Computed values

Task: estimate the HSE06 result for a nanosheet of ordered TiSe₁.₅S₀.₅.
Answer: electron affinity 5.4 eV

Q: What does LDA give for a sheet of BiSc3Se2Te4 (remark: doubtful)?
A: The electron affinity is 5.3 eV.

Task: estimate the r2SCAN result for a sheet of ScBiSb2Te6 (+1% biaxial strain in its plane) (remark: doubtful).
Answer: electron affinity 4.0 eV

Q: What does PBE give for a sheet of InS (-0.8% uniaxial strain in its plane, at right angles to a shortest lattice vector)?
A: The electron affinity is 4.6 eV.

Q: What does PBEsol give for a sheet of GaTeCl?
A: The electron affinity is 4.2 eV.

Task: estimate the HSE06@PBE result for a nanosheet of Hf₂ZrS₄Se₂ (+0.8% uniaxial strain along a shortest lattice vector).
Answer: electron affinity 4.6 eV

Task: estimate the PBEsol result for a nanosheet of AlGa₂Sb₃S₉ (remark: doubtful).
Answer: electron affinity 5.0 eV

Q: What does LDA give for a nanosheet of ZrS₂ (on the lattice of SnS2)?
A: The electron affinity is 5.5 eV.

Q: What does PBE give for a nanosheet of TiSn₃S₈?
A: The electron affinity is 5.9 eV.

Q: What does WC give for a sheet of Al4TeSe2S (remark: doubtful)?
A: The electron affinity is 3.9 eV.

Q: What does HSE06 give for a nanosheet of ordered SnSe₁.₅Te₀.₅ (remark: doubtful: the step to a band edge, which was taken from another method's bands, may not hold here)?
A: The electron affinity is 5.3 eV.

Q: What does rev-vdW-DF2 give for a sheet of SnGeSe2 (remark: doubtful)?
A: The electron affinity is 3.9 eV.

Task: estimate the PBE result for a sheet of P (-1.6% biaxial strain in its plane).
Answer: electron affinity 4.2 eV

Q: What does r2SCAN give for a nanosheet of CdSb₂SnS₆?
A: The electron affinity is 4.7 eV.

Task: estimate the PBE result for a nanosheet of ReMoS₄.
Answer: electron affinity 4.3 eV

Task: estimate the HSE06@PBE result for a nanosheet of MoSe₂.
Answer: electron affinity 3.3 eV

Task: estimate the HSE06 result for a nanosheet of SnSe₂.
Answer: electron affinity 5.2 eV

Task: estimate the r2SCAN result for a nanosheet of SrSbSe₂F.
Answer: electron affinity 4.7 eV

Task: estimate the RPBE result for a nanosheet of ordered BiSbSe₀.₅TeS₁.₅.
Answer: electron affinity 4.8 eV

Q: What does HSE06@PBE give for a nanosheet of InSe (-0.75% biaxial strain in its plane)?
A: The electron affinity is 3.9 eV.

Q: What does r2SCAN give for a sheet of MnSb2F12?
A: The electron affinity is 5.6 eV.

Q: What does r2SCAN give for a nanosheet of GeSb₂STe₃ (+3% uniaxial strain in its plane, at right angles to a shortest lattice vector, other dimensions held) (remark: doubtful)?
A: The electron affinity is 4.7 eV.

Task: estimate the HSE06@PBE result for a nanosheet of ordered W₀.₅Mo₀.₅S₂ (+0.75% uniaxial strain in its plane, at right angles to a shortest lattice vector).
Answer: electron affinity 3.6 eV

Task: estimate the LDA result for a nanosheet of ordered ZrS₁.₂₅Se₀.₇₅ (+0.8% biaxial strain in its plane).
Answer: electron affinity 5.5 eV